According to HSE06, a substitutional Gd impurity at the Zn site in ordered Mg0.5Zn0.5O [#26] (ordered alloy) has a closest gadolinium–oxygen distance, charge state +1 of 2.15 Å and a gadolinium displacement from the lattice site in the +1 charge state of 0.11 Å.